With transition-state theory on RPBE//r2SCAN+rVV10, we obtain for the reaction N-H* + AlMe3 → N-AlMe2* + CH4 (first ligand exchange) on β-Si3N4(0001) terminated with 6.0 NH2 and 6.0 NH groups per nm² (surface cell area 1.50 nm²) (remark: r2SCAN+rVV10 missed its lab check on barriers) a base-10 logarithm of the per-site rate (s⁻¹, per free site) of barrier crossing from the gas at 1 Torr and 200 °C of -7.6, a base-10 logarithm of the per-site rate (s⁻¹, per free site) of barrier crossing from the gas at 1 Torr and 300 °C of -6.4, a base-10 logarithm of the per-site rate (s⁻¹, per free site) of barrier crossing from the gas at 1 Torr and 400 °C of -5.6, a log k (base 10, s⁻¹) referenced to the adsorbed state, T = 100 °C of -1.4, a log k (base 10, s⁻¹) referenced to the adsorbed state, T = 200 °C of 1.6 and a log k (base 10, s⁻¹) referenced to the adsorbed state, T = 300 °C of 3.5.

With transition-state theory on HSE06-D3(BJ)//r2SCAN+rVV10 with a CCSD(T) cluster correction, we obtain for the etch step (*O)2Si(OH)2 + H2O(g) → (*O)Si(OH)3 + *OH (H2O breaking the Si-O back bond, with a neighbouring group of the surface as the proton's relay) on hydroxylated α-quartz SiO2(0001) (9.7 geminal silanols/nm²) (1.44 nm² supercell) (remark: r2SCAN+rVV10 missed its lab check on barriers; a higher saddle may lie on the way) a log10 reaction rate (s⁻¹ per free site, from gas, 1 Torr, 25 °C) of -26.8, a log10 reaction rate (s⁻¹ per free site, from gas, 1 Torr, 250 °C) of -14.8, a log10 reaction rate (s⁻¹ per free site, from gas, 1 Torr, 600 °C) of -8.3, a decadic logarithm of the barrier-crossing rate constant in s⁻¹ from the adsorbed state at 25 °C of -23.5, a decadic logarithm of the barrier-crossing rate constant in s⁻¹ from the adsorbed state at 250 °C of -8.6 and a decadic logarithm of the barrier-crossing rate constant in s⁻¹ from the adsorbed state at 600 °C of -0.6.